DFT results

Compound	Symmetry	Case	Theory	Remark	Result
ThSi2-type YSi2	I41/amd	-	HSE06	-	average DOS within approximately ±0.4 eV of the Fermi level 0.329 states/eV per atom
In4Ga3As2Sb5	P1	-	PBEsol	-	average DOS within approximately ±0.4 eV of the Fermi level 0.515 states/eV per atom
Al2GaInN4	P-42c	magnesium at the indium position, 1 in 4	r2SCAN	-	net spin magnetisation per cell 1 Bohr magnetons; maximum spin magnetic moment on a single atom 0.175 Bohr magnetons
TeSe2	-	phosphorus at the selenium position in a sheet, 1 in 24	r2SCAN	doubtful: it includes the strain energy of another functional's geometry	ΔE_sub 0.9 eV
Ga2CoBa	P2_1/m	-	HSE06	-	calculated energy band gap 0.0 eV
SrNiAl2	Cmcm	(110) surface, 7.7 Å film	PET-OMat-S (machine-learned potential)	-	surface energy σ 0.9 J m⁻²
HgCd2SSe2(11-20) slab	P3m1	8.5 Å film	HISS	doubtful: it includes the strain energy of another functional's geometry	surface energy σ 0.3 J m⁻²
φ-In2Ag(100) slab	I4/mcm	10.2 Å film	r2SCAN	-	surface energy σ 0.7 J m⁻²
Ag2Se(010) slab	Pnma	4.8 Å film	r2SCAN	-	surface energy σ 0.3 J m⁻²
MnP-type VS(010) slab	-	9.5 Å film	HSE06	-	calculated energy band gap 0.0 eV
Cu2Ca6N4SO	I4/mmm	-	r²SCAN+rVV10	doubtful: it includes the strain energy of another functional's geometry	enthalpy of formation -1.3 eV/atom
NiBaF4(010) slab	Cmc2_1	7.2 Å film	HSE06	-	VBM depth below vacuum 8.2 eV
RuY7O12	P-1	far pair	r2SCAN	doubtful: the cells may differ in a second way, such as a distortion that only some of them made, so their differences needn't come from the stated change	pair interaction energy (negative = attractive) -0.464 eV
Sc8CS4	R-3m	neutral argon interstitial, 26-atom cell, from the pure elements	BEEF-vdW	doubtful: it includes the strain energy of another functional's geometry	energy of formation 4.3 eV
Sn3In5Au4	I-42m	-	r2SCAN	-	enthalpy of formation -0.2 eV/atom
Mg6Zr3Sc5	Amm2	-	PET-MAD-S 1.6 (machine-learned potential)	-	mean atomic volume 24 A^3/atom
Ta2PtTe2Se4	C2/m	-	SevenNet-0 (machine-learned potential)	doubtful: it includes the strain energy of another functional's geometry	enthalpy of formation -0.6 eV/atom
AuRu2Sc3	P4/mmm	-	PBEsol	-	calculated energy band gap 0.0 eV
CaSrSi(110) slab	F-43m	10.4 Å film	r2SCAN	-	surface energy σ 0.7 J m⁻²
WVO4	I4_1md	-	WC	-	calculated energy band gap 0.0 eV
AuZn5	P21/m	(010) surface, 12.0 Å film	r2SCAN	-	surface energy σ 1.0 J m⁻²
Al4InP5(100) slab	I-4	17.5 Å film	r²SCAN+D3(BJ)-ATM	-	EA 4.2 eV
Sn4CdSe5(100) slab	I4/m	14.0 Å film	WC	-	VBM depth below vacuum 4.2 eV
MoWSSe3	R3m	fluorine at the sulfur position, 1 in 4	r²SCAN+D3(BJ)	-	length of lattice vector a 3.265 angstrom; cell parameter along the c axis 38.35 angstrom; average distance from the dopant site to its 3 nearest neighbors 2.261 angstrom; relative change in volume per atom -0.670 %